First-principles data

* gaseous aniline⁺, doublet, cation of: aniline: ωB97X-D3(BJ) Hirshfeld fragment charge q(NH₂) 0.35 e, charge from Hirshfeld population analysis on the C atom with no H attached 0.12 e, lowest net Hirshfeld charge on any CH fragment 0.09 e, highest Hirshfeld charge on any CH group 0.15 e, Hirshfeld spin on the NH₂ unit 0.30, Hirshfeld Nα − Nβ for the C atom bearing no H 0.12